## Fe15Pd (Pm-3m, no. 221)
r2SCAN meta-GGA results
magnetic polarization J: 2.48 T
spin polarisation at the Fermi level: -65 %